Computed values

amorphous indium zinc oxide with an atomic In:Zn ratio of 1:5, O atom (bonded to 2 In and 2 Zn; 3.12 Å from the defect) at an O vacancy (charge +2; the missing O was bonded to 2 In and 2 Zn; nearest metals In at 2.2 Å, Zn at 2.2 Å, In at 2.4 Å, Zn at 2.5 Å and Zn at 3.2 Å) | r²SCAN (remark: not checked against measurements; a learned potential made the glass; the structure isn't a minimum in HSE06; without the cell's charged background, about 0.2 eV higher per unit of positive charge; with the core hole its sign may differ) | initial-state O 1s binding-energy shift (relative to its element's mean in the defect-free film): 0.61 eV | initial-state O 1s binding-energy shift (relative to the same atom without the defect): 0.09 eV
polar Pca2₁ Hf₀.₅Zr₀.₅O₂ containing Be on 3.12% of cation sites together with compensating O-site vacancies on 1.56% of O sites, (111) epitaxial film, biaxial strain of -2%, alloy modelled by one Zr₁₆Hf₁₅BeO₆₃ SQS, spatially uniform switching by oxygen transit through the metal planes, via Pbcm | LDA (remark: the same calculation in r2SCAN+rVV10 missed its lab check; real films switch at far lower fields) | intrinsic coercive field from the path's steepest slope (forward): 15.8 MV/cm | intrinsic coercive field from the path's steepest slope (backward): 17.5 MV/cm
amorphous gallium zinc oxide with an atomic Ga:Zn ratio of 1:5, O atom (bonded to 4 Zn; 3.69 Å from the defect) at an O vacancy holding two H (charge +2; as one H on metal and a hydroxyl; the missing O was bonded to 1 Ga and 3 Zn; nearest metals Ga at 1.8 Å, Zn at 1.9 Å, Zn at 2.5 Å, Ga at 3.2 Å and Zn at 3.2 Å) | r²SCAN (remark: not checked against measurements; a learned potential made the glass; without the cell's charged background, about 0.2 eV higher per unit of positive charge; with the core hole its sign may differ) | initial-state O 1s binding-energy shift (relative to its element's mean in the defect-free film): -0.39 eV | initial-state O 1s binding-energy shift (relative to the same atom without the defect): 0.10 eV
amorphous InGaZnO4 (cooled at 3 K/ps), Zn atom (bonded to 4 O; 3.46 Å from the defect) at interstitial H (charge -1; as H on metal; nearest metals Ga at 1.8 Å, In at 1.9 Å, Ga at 2.6 Å, In at 2.8 Å and Zn at 3.5 Å) | r²SCAN (remark: such values missed their lab check; a learned potential made the glass; usually not the lowest form at this charge; includes a lasting rearrangement of the glass) | quadrupole coupling C_Q of ⁶⁷Zn: -17.2 MHz | field-gradient asymmetry η: 0.74
O-site-doped In₂O₃ (Ia-3) with [Br]/([Br] + [O]) = 1.04% (4.8×10²⁰ cm⁻³), periodic arrangement of neutral dopant atoms, cell size and shape as in the undoped r2SCAN bulk | r²SCAN (remark: not checked against measurements) | mean linear lattice strain if the cell were freed: 0.342 % | linear lattice strain per dopant density: 7.18 Å³ | theoretical change in the band gap from the dopants' lattice strain alone: -0.058 eV
zinc and zirconium co-doped AlN, hexagonal BN-like polymorph with planarity enforced, 8.33% and 8.33% of cation sites respectively, Al₄₀Zn₄Zr₄N₄₈ SQS supercell, one configuration, coherent with wurtzite (0001) at -2% biaxial strain | LDA (remark: not checked against measurements) | lattice constant a: 3.084 Å | lattice constant c: 4.613 Å
overall reaction Mo(PF₃)₆ (g) + Si₂H₆ (g) → MoSi₂ (s) + 6PF₃ (g) + 3H₂ (g) | RPBE//rev-vdW-DF2 (remark: this method missed its lab check, putting depositions too far uphill) | reaction free energy with each gas at 1 bar (200 °C): -5.07 eV | reaction free energy with each gas at 1 bar (300 °C): -6.08 eV | reaction free energy with each gas at 1 bar (400 °C): -7.08 eV
amorphous Ga₂O₃, O atom (bonded to 3 Ga at 1.87 to 1.93 Å) (the 2nd highest in coupling of 3 such), defect-free quenched configuration #8 | LAK on r²SCAN geometries (remark: such values missed their lab check; a learned potential made the glass) | quadrupole coupling C_Q of ¹⁷O: 3.37 MHz
CuAl2 in I4/mcm, randomly placed Zr atoms on Al sites, 2.9 per 100 lattice sites, or 4% of the Al sites | GGA-PBEsol (remark: many defects may have changed form on relaxing) | typical distance from Zr to the nearest Zr: 5.34 Å | typical distance from Zr to the nearest Cu: 2.86 Å | typical distance from Zr to the nearest Al: 2.79 Å | typical distance from Cu to the nearest Cu: 2.43 Å | typical distance from Cu to the nearest Al: 2.49 Å | typical distance from Al to the nearest Al: 2.71 Å
solid Hf(C15H39N4Si3)(NHtBu) (C15H39N4Si3 has SMILES C[Si](C)(C)[N-]CCN(CC[N-][Si](C)(C)C)CC[N-][Si](C)(C)C), molecular crystal, space group Cc, 2 formula units per primitive cell, hypothetical packing copied from the Zr analogue, an ordered model of a disordered crystal | rev-vdW-DF2 (remark: this method missed its lab check on differences between like compounds) | change in zero-point energy on sublimation: -0.6 kJ/mol
HCOOH* → COOH* + H* on Ru(10-15) at a p-cymene precoverage of 0.6 nm⁻², 1.69 nm² cell, cymene: p-cymene | harmonic transition-state theory on rev-vdW-DF2 (remark: this method missed its lab check on clean surfaces' barriers; the search may have missed a lower arrangement of the layer; any barrier to entering the layer is left out) | log10 of the reaction probability per collision from the gas (300 °C, if the layer doesn't block it): 0.0
Ca/Si co-doped zinc-blende Al₀.₆₇Sc₀.₃₃N (8.33% Ca and 8.33% Si, as fractions of cation sites), stress-free, Al₂₄Sc₁₆Si₄Ca₄N₄₈ SQS supercell, one configuration | HSE06 on r²SCAN+rVV10 geometries (remark: this method missed its lab check) | theoretical band gap (counting any defect levels): 3.26 eV
amorphous indium gallium oxide with an atomic In:Ga ratio of 1:5, Ga atom (bonded to 4 O at 1.82 to 1.89 Å) (the highest in coupling of 4 such), defect-free quenched configuration #4 | LAK on r²SCAN geometries (remark: such values missed their lab check; a learned potential made the glass) | quadrupole coupling C_Q of ⁷¹Ga: 16.9 MHz
dissociation of adsorbed CH₃F into adsorbed CH₃ and F on the Co/Si-terminated CoSi₂(110) surface | RPBE//rev-vdW-DF2 (remark: not checked against measurements) | reaction energy (each species adsorbed separately): -1.64 eV
HfSiO₄ in I4₁/amd, B–N complex (BSi–NO), charge +3, spin 1/2, about C1 symmetry, nucleus: O with 1 B at 1.41 Å and 2 Hf at 2.13 to 2.34 Å, 2.58 Å from the atom with the most spin | HSE | isotropic ¹⁷O hyperfine coupling a: -0.04 MHz | axial ¹⁷O hyperfine coupling b (A∥ = a + 2b): -1.74 MHz | quadrupole coupling eQVzz/h of ¹⁷O: -4.43 MHz | field-gradient asymmetry η: 0.66 | net spin on the atom (in its Voronoi cell): 0.011 electrons | net p spin on the atom (in its PAW sphere): 0.007 electrons
the gas-phase dissociation La(NH2)(OiPr)2 → La(OiPr)2 + NH2 | B2GP-PLYP-D3(BJ)//ωB97X-D3(BJ) (remark: not checked against measurements) | bond dissociation energy at 0 K: 3.78 eV
tetragonal (P42/nmc) phase of Hf₀.₅Zr₀.₅O₂ with cation-site Sc on 3.12% of cation sites and anion-site F on 1.56% of anion sites, stress-free, Zr₁₆Hf₁₅ScO₆₃F SQS supercell, one configuration | r²SCAN+rVV10 (remark: this method missed its lab check) | energy relative to the polar Pca21 phase: 56.9 meV per formula unit
monoclinic HfO₂ in P2₁/c, S–H complex (S_O–Hᵢ), charge +3, on the O site with 3 Hf at 2.04 to 2.14 Å, atom: O with 1 H at 0.98 Å, 3 Hf at 2.23 to 2.29 Å, 1 O at 2.55 Å and 1 S at 2.61 Å, 1.0 Å from the defect | PBEsol ΔSCF on r²SCAN geometries (remark: such values missed their lab check) | core-level O 1s binding-energy shift (relative to the same site in the perfect crystal): 2.35 eV | core-level O 1s binding-energy shift (relative to the mean over O's sites in the perfect crystal): 2.11 eV
Mn-doped 4H-SiC (P6₃mc, 1.56% of Si sites substituted, 7.6×10²⁰ cm⁻³), neutral dopants periodically arranged on quasi-cubic sites (4 C neighbors, symmetry 3m), undoped lattice constants from r2SCAN, SOC omitted | TASK on r²SCAN geometries (remark: not checked against measurements; another form is close in energy, and other methods may prefer it; one dopant per cell can't show mixed charge states) | number of free carriers per dopant in the host's bands: 0.00
TaSi2 in P6222, C40 structure, in tension along [0001], other stresses relaxed | GGA-PBEsol (remark: the same calculation in r2SCAN missed its lab check; in r2SCAN an instability sets in before the peak) | ideal tensile strength (first peak of the true stress): 37.8 GPa
bare amorphous Al2O3, etch step NF3(g) → 2 F (each on 1 Al) + NF (on 2 Al and 2 O), with the surface's Al-O formed, and Al-O parted (NF3 breaking its N-F bond), 1.11 nm² cell | r²SCAN+rVV10 (remark: one patch of a glass that a learned potential made; so low a frequency is only rough) | lower bound on the transition state's imaginary frequency: 59 cm-1
amorphous indium gallium oxide with an atomic In:Ga ratio of 2:1, In atom (bonded to 6 O at 2.11 to 2.46 Å), defect-free quenched configuration #4 | LAK on r²SCAN geometries (remark: such values missed their lab check, which had only other elements; a learned potential made the glass) | quadrupole coupling C_Q of ¹¹⁵In: 257 MHz
Sn_n cluster (n = 4) adsorbed on a 1T-phase HfS₂ monolayer, lowest-energy isomer identified, without surface reaction | rev-vdW-DF2 (remark: the same calculation in r2SCAN+rVV10 missed its lab check; the program warned about an electronic state) | binding energy per atom against free atoms (positive if bound): 2.72 eV
gaseous MnCp(CO)(PH3)⁻, doublet, anion of: carbonyl(cyclopentadienyl)(phosphine)manganese | ωB97M-V//ωB97X-D3(BJ) (remark: the quartet is spin-contaminated, so the true gap may differ much) | electronic energy of the quartet relative to the doublet: 0.32 eV
gaseous Sn(nBu)Cl3, name: butyltrichlorotin | G0W0@ωB97X-D3(BJ)//ωB97X-D3(BJ) (remark: not checked against measurements) | binding energy of occupied level 14 (counted from the highest, with levels of like energy grouped): 19.9 eV | binding energy of occupied level 15 (counted from the highest, with levels of like energy grouped): 21.3 eV | binding energy of occupied level 16 (counted from the highest, with levels of like energy grouped): 23.9 eV | binding energy of occupied level 17 (counted from the highest, with levels of like energy grouped): 24.7 eV | binding energy of occupied level 18 (counted from the highest, with levels of like energy grouped): 25.6 eV | binding energy of occupied level 19 (counted from the highest, with levels of like energy grouped): 25.7 eV
Sn replacing Ga near the interface of an amorphous HfO₂ layer on amorphous InGa₃Zn₂O₈, 0.4 Å deep in the a-InGa₃Zn₂O₈ layer measured from interface 2, bonded to 4 O | HSE (remark: one site in one model; one charge is only metastable; the glass itself may hold the carrier; not converged with the cell's size; this method missed its lab check; includes rebonding) | mass-weighted displacement ΔQ between the charge states (+1/-1): 7.0 amu^½ Å
amorphous 3:1:2 indium-gallium-zinc oxide, O atom (bonded to 3 In and 1 Zn; 2.99 Å from the defect) at interstitial H (charge -1; as H on metal; nearest metals In at 1.9 Å, In at 2.0 Å, Zn at 2.3 Å, Zn at 2.8 Å and In at 3.2 Å) | HSE06 on r²SCAN geometries (remark: such values missed their lab check; a learned potential made the glass; usually not the lowest form at this charge) | quadrupole coupling C_Q of ¹⁷O: -1.74 MHz
CoAl in Pm-3m, Ar bound to the Al vacancy, Ar coordination: 8 Co + 6 Al | r²SCAN+rVV10 on rescaled r²SCAN geometries (remark: not checked against measurements; run without spin, though r2SCAN would give the crystal moments; the small cell strains the interstitial, raising its energy) | binding energy of interstitial Ar to the vacancy (positive if they attract, without zero-point energy): 7.14 eV | binding energy of interstitial Ar to the vacancy (positive if they attract, with zero-point energy from r2SCAN): 7.17 eV
gas-phase ligand exchange Rh(C2H4)2(acac) + GeH4 → RhH(C2H4)2 + GeH3OC(CH3)(CHC(CH3)(O)), acac: acetylacetonate | PBE0-D3(BJ)//ωB97X-D3(BJ) (remark: not checked against measurements; a far lower saddle may exist) | transition-state enthalpy at 298 K (relative to the separated reactants, singlet path, step 1 of 2): 30.8 kJ/mol
solid Cr(C11H10)(CO)3 (C11H10 has SMILES C1=CC2CC1c1ccccc12), molecular crystal, space group Pna21, 4 formula units per primitive cell | r²SCAN+rVV10//rev-vdW-DF2 (remark: the same calculation in rev-vdW-DF2 missed its lab check on differences between like compounds) | static sublimation energy (no vibrations): 122.6 kJ/mol | sublimation enthalpy at 298 K: 116.6 kJ/mol
F_i at the CoSi₂(111)/Ru(0001) CSL interface (Si-terminated CoSi₂), solute coverage 1 atom per 0.86 nm², 7:13 coincidence cell, 5.2° rotation, Ru strained 2% and 2% | r²SCAN (remark: this method missed its lab check; an idealized interface, with no sites tried inside the Ru; the conductor would break within itself first) | Rice-Wang change in the work of separation per solute atom (negative if embrittling) (solute on the CoSi2 fracture surface): -2.74 eV | change in the work of separation per area (solute on the CoSi2 fracture surface): -0.51 J/m²
gaseous TiCl3(NCMe), name: (acetonitrile)trichlorotitanium | ωB97M-V//ωB97X-D3(BJ) (remark: not checked against measurements) | adiabatic electron affinity (the anion is rearranged): 2.20 eV